We ran DFT-HSE06 on monoclinic LaTaO4 and found that its theoretical widest DOS gap near the Fermi level EF is 5.095 eV and its theoretical electronic gap between occupied and empty levels is 5.095 eV. When Li2BaSrP2 [C2/m] is calculated with DFT-r2SCAN, the K0 is 44 GPa. We ran DFT-PBEsol on a boron substitutional on carbon in a sheet of LiCN4H2O (1 in 4) and found that its theoretical widest DOS gap near the Fermi level EF is 2.990 eV and its theoretical electronic gap between occupied and empty levels is 0.447 eV. We ran DFT-r2SCAN on a neutral platinum monovacancy (site 1 of 5) in WPt14Pd [P4/mmm] (32-atom cell) and found that its mean outward relaxation of the nearest neighbours around the defect is -0.056 angstrom and its maximum atomic displacement in the host lattice is 0.056 angstrom. We ran DFT-HSE06 on the (10-10) surface of TiRhAs [P-62m] (16.7 Å film) and found that its density of states within about 0.2 eV of the Fermi energy is 0.367 states/eV per atom. We ran DFT (LDA) on the (010) face of Mg2CdZnS4 [Cm] (9.9 Å film) and found that its valence band maximum below the vacuum level is 6.5 eV. We ran DFT-HSE06 on the (100) face of LaAg2Sn2 [I4/mmm] (4.5 Å film) and found that its E_vac − EF is 4.1 eV. When the (11-20) face of MgZn4S4Te [R3m] (7.9 Å film) is calculated with HISS, the valence band maximum below the vacuum level is 6.3 eV. When Nb substituting for Cu in chalcopyrite CuAlSe2 [I-42d] (1 in 10) is calculated with DFT-PBEsol, the cell spin magnetic moment is 3.926 μ_B and the maximum local spin moment is 1.945 μ_B. When Ba2InGa3O8 [R-3m] is calculated with DFT-r2SCAN, the V/N is 14 Å^3/atom. When the (100) face of Ta4In [C2/m] (20.3 Å film) is calculated with MVS, the density of states within about 0.2 eV of the Fermi energy is 0.952 states/eV per atom. We ran DFT-r2SCAN on the (10-10) face of RuIr [P-3m1] (9.4 Å film) and found that its average distance from each atom to its closest neighbor is 2.618 angstrom, its film thickness (nucleus to nucleus) is 7.629 angstrom and its shortest interatomic distance is 2.585 angstrom. We ran optPBE-vdW on a selenium substitutional on bromine in vacancy-ordered double perovskite Cs2TeBr6 [Fm-3m] (1 in 24) and found that its substitution energy is 2.3 eV. We ran vdW-DF3-opt2 on the (100) surface of LaSc2Rh9 [C2/m] (4.2 Å film) and found that its density of states within about 0.2 eV of the Fermi energy is 1.407 states/eV per atom. We ran HSE03 on Co6Ga5Ge [Cmmm] and found that its density of states within about 0.4 eV of the Fermi energy is 0.334 states/eV per atom, its spin polarisation of the electronic states near the Fermi level is -15.29 % and its maximum local spin moment is 0.994 μ_B. When a neutral scandium monovacancy in ScInGaN3 [C2/m] (24-atom cell, from the pure elements) is calculated with MACE-MPA-0 (machine-learned potential), the defect formation energy is 6.0 eV. When a nitrogen substitutional on oxygen in Sc9In3O2 [P-3m1] (1 in 4) is calculated with DFT-r2SCAN, the cell parameter a is 6.320 angstrom, the unit-cell edge length c is 7.761 angstrom, the average nearest-neighbor distance at the 6-coordinate dopant site is 2.202 angstrom and the lattice volume change on a per-atom basis is 0.267 %. When Fe substituting for Ni in ScNi2B [P3212] (1 in 18) is calculated with r²SCAN+rVV10, the substitution energy is 1.3 eV. We ran DFT-PBEsol on the (001) face of V2WSi6 [C222] (19.1 Å film) and found that its density of states within about 0.2 eV of the Fermi energy is 0.656 states/eV per atom. We ran DFT-PBEsol on the (11-20) face of Cs2LiIrBr6 [P-3m1] (14.9 Å film) and found that its CBM depth below vacuum is 3.7 eV. We ran BEEF-vdW on a (100)-cut slab of CaSn4Se6 (about 9 Å thick (on the ordered crystal's own axes)) and found that its density of states within about 0.2 eV of the Fermi energy is 0.415 states/eV per atom. We ran DFT (LDA) on CrAl [P4/nmm] and found that its theoretical band gap is 0.0 eV. We ran SCAN+rVV10 on the (100) face of Y2ScAu [Imm2] (7.1 Å film) and found that its density of states within about 0.2 eV of the Fermi energy is 1.044 states/eV per atom. When SrCuBiSe3 [P2_1/m] is calculated with optB88-vdW (remark: doubtful), the hole effective mass mh* harmonically averaged over directions is 1.222 m_0. When a neutral aluminum monovacancy (next to 6 Ni) in HfNiAuAl [P-3m1] (32-atom cell) is calculated with DFT-HSE06, the density of states within about 0.4 eV of the Fermi energy is 0.349 states/eV per atom. We ran DFT-r2SCAN on CdGa2GeO6 [C2/c] and found that its V/N is 13 Å^3/atom. When the (110) face of Ba2Pt3 [Cmce] (4.9 Å film) is calculated with DFT-HSE06, the theoretical lowest direct band-gap energy E_dir is 0.622 eV. When LaPdSi [P6_3/mmc] is calculated with DFT-HSE06 (remark: doubtful: it includes the strain energy of another functional's geometry), the ΔEf is -1.0 eV per atom. We ran PBEsol+D3(BJ) on MgZn5Ge3O12 [P1] (remark: doubtful) and found that its hole effective mass mh* harmonically averaged over directions is 4.553 m_0. When HgZnSe2 [I-42d] is calculated with DFT-r2SCAN, the V/N is 26 Å^3/atom. When Nb2Sn3S10 [C2/m] is calculated with rev-vdW-DF2, the V/N is 23 Å^3/atom. We ran DFT-PBEsol on the (10-10) surface of Rh2Ga2Ge [P-3m1] (14.3 Å film) and found that its E_surf is 1.6 J m⁻².